First-principles data

* wurtzite GaN, B(Ga)–Ca(Ga), charge 0, spin 1/2, about Cs symmetry, nucleus: Ga with 4 N at 1.92 to 2.02 Å, 5.25 Å from the atom with the most spin, mean of 2 alike: DD-PBE0 on HSE06 geometries quadrupole coupling eQVzz/h of ⁶⁹Ga 18.1 MHz, net spin on the atom (in its Voronoi cell) 0.000 electrons